At the MACE-MPA-0 (machine-learned potential) level, NiCoF₄ (Cmmm) (+1.2% biaxial strain in the (001) plane) shows an energy relative to the unstrained cell of 1.488 meV/atom and a mean in-plane stress, positive in tension of 1.649 GPa.
At the PET-OMAD-S (machine-learned potential) level, WTa₂ (Fmmm) (+1.5% uniaxial strain along [100]) shows an energy relative to the unstrained cell of 1.483 meV/atom and a uniaxial stress, positive in tension of 1.864 GPa.
At the EAM (force field) level, hcp Ru (P6₃/mmc) (-0.75% biaxial strain in the (10-10) plane) shows an energy relative to the unstrained cell of 3.522 meV/atom and a mean in-plane stress, positive in tension of -5.831 GPa.
At the PBEsol level, K₂SeBr₆ (Fm-3m) (+0.75% biaxial strain in the (001) plane) shows an energy relative to the unstrained cell of 0.184 meV/atom and a mean in-plane stress, positive in tension of 0.147 GPa.
According to PBE, an isolated sheet of GaInSSe (+0.75% biaxial strain in its plane) has an energy relative to the unstrained cell of 0.607 meV/atom and a mean in-plane stress, positive in tension of 0.555 N/m.
At the MACE-MPA-0 (machine-learned potential) level, an isolated sheet of CrI₃ (+0.75% biaxial strain in its plane) shows an energy relative to the unstrained cell of 0.620 meV/atom and a mean in-plane stress, positive in tension of 0.245 N/m.
According to PBE, Al₃AsSb₂ (Imm2) (-2% biaxial strain in the (001) plane) has an energy relative to the unstrained cell of 6.318 meV/atom and a mean in-plane stress, positive in tension of -1.836 GPa.
At the PET-OMat-S (machine-learned potential) level, MgCaLi₄Si₂ (R3m) (-2% biaxial strain in the (0001) plane) shows an energy relative to the unstrained cell of 3.542 meV/atom and a mean in-plane stress, positive in tension of -1.568 GPa.